Calculated properties

At the r²SCAN+rVV10 level, the reaction Si-CH3 + NH3 → Si-NH2 + CH4 of one molecule with one Si-CH3 bond in OSG (SiCOH) with one methyl group per three Si atoms (modeled as Si30C10O55H30) (attack at the Si of one SiO3C1 unit, 1.83 Å bond taken as typical, leaving C attached to 3 H and 1 Si at 110°, 111° and 111° to this bond) (remark: the glass is a bond-switching model) shows a ZPE(pre-reaction complex) − ZPE(free molecule) − ZPE(empty glass) of 0.04 eV, a zero-point energy (ZPE) contribution to the transition state energy, referenced to the isolated molecule and the empty glass of -0.05 eV and a change in zero-point energy on reaction, from the free gas and the empty glass to the reacted glass and the free by-product of -0.02 eV. According to r²SCAN+rVV10, a C atom (in CO; bonded to O, and to Ni of the surface) of reacted Mo(CO)6 (split into C5MoO5 (on Ni and Si) and CO (on Ni)) on bare NiSi(010), in the setting Pnma, whose b is the shortest axis (coverage 0.89 per nm²) (remark: the thin slab distorts; the surface is metastable, as it has a lower form; other products may be lower) has a C–O bond length of 1.14 Å, a carbon–nickel bond distance to the surface of 1.78 Å and a height above the topmost non-hydrogen atom of the adsorbate-free surface of 2.0 Å. At the r2SCAN level, an O atom (bonded to 2 In and 1 Ga; 3.55 Å from the defect) at an O vacancy (charge +2; the missing O was bonded to 1 In and 2 Ga; nearest metals Ga at 1.9 Å, In at 2.5 Å, Ga at 2.7 Å, In at 3.4 Å and Ga at 3.5 Å) in amorphous In-Ga oxide (In:Ga = 1:1) (remark: such values missed their lab check; a learned potential made the glass; includes a lasting rearrangement of the glass) shows a ¹⁷O quadrupolar coupling constant C_Q of 5.34 MHz and an EFG asymmetry parameter η of 0.71. At the LAK on r²SCAN geometries level, a Zn atom (bonded to 4 O; 2.83 Å from the defect) at interstitial H (charge -1; as H on metal; nearest metals In at 1.8 Å, In at 2.1 Å, Zn at 2.2 Å, Zn at 2.8 Å and Ga at 3.0 Å) in amorphous In-Ga-Zn oxide (In:Ga:Zn = 4:1:1) (remark: such values missed their lab check; a learned potential made the glass; the structure isn't a minimum in HSE06; usually not the lowest form at this charge) shows a ⁶⁷Zn NMR quadrupolar coupling parameter C_Q of 23.9 MHz. At the r²SCAN+rVV10 on rescaled r²SCAN geometries level, H hopping between interstitial positions in Ir in Fm-3m, cubic (remark: the same calculation in r2SCAN missed its lab check on activation energies) shows an Em (3D diffusion, without ZPE) of 0.34 eV and a migration energy Em for three-dimensional diffusion including r2SCAN ZPE of 0.47 eV. At the ωB97X-D3(BJ) level, gaseous Rh(hfac)(C2H4)2⁻ (doublet, anion of: bis(ethylene)(hexafluoroacetylacetonato)rhodium) shows a distance from the rhodium centre to a ligand oxygen atom of 2.029 Å, a distance from the rhodium centre to a ligand carbon atom of 2.096 Å, a C2H4-Rh-C2H4 angle of 97 degrees, a smallest C2H4-Rh-O angle of 85 degrees, a largest C2H4-Rh-O angle of 178 degrees and an O–Rh–O angle of 93 °. At the LAK on r²SCAN geometries level, an O atom (bonded to 3 In and 1 Zn; 2.63 Å from the defect) at an O vacancy holding two H (charge 0; as two H on metals; the missing O was bonded to 4 In and 1 Zn; nearest metals Zn at 1.7 Å, In at 2.4 Å, In at 2.6 Å, In at 2.7 Å and In at 2.7 Å) in In-Zn-O in the amorphous phase (In:Zn at. ratio 5:1) (remark: such values missed their lab check; a learned potential made the glass) shows a ¹⁷O quadrupolar coupling constant C_Q of -1.50 MHz. At the r²SCAN ΔSCF on r²SCAN+rVV10 geometries level, a Hf atom (in C4H12HfN2; bonded to 2 N, and to 4 O of the surface) of the adsorbed product of the step O-H* + O-Hf(NMe2)3* → (O)2Hf(NMe2)2* + HNMe2 (earlier: Hf(NMe2)4 binds at O-H and loses NMe2 as HNMe2) on hydroxylated m-HfO2(-111) with terminal and bridging OH coverages of 2.3 and 2.3 nm⁻² (θ = 0.76 nm⁻²) (remark: its lab check passed, but had no case like this; the product may have lower forms; less sure for a transition metal in a compound) shows a ΔEB(Hf 4f7/2) relative to the substrate line of -0.99 eV, a Hf 4f7/2 CLS in the initial-state approximation, relative to the substrate peak of -1.09 eV and a Hf 4f7/2 core-level shift from the substrate line (final-state part only) of 0.10 eV.